{"compound": "ScBaKGe₂O₇", "space_group": "#9", "method": "r2SCAN with spin-orbit coupling, ΔSCF scaled to measurement", "energy of Pb²⁺'s A band in absorption [eV]": 4.87}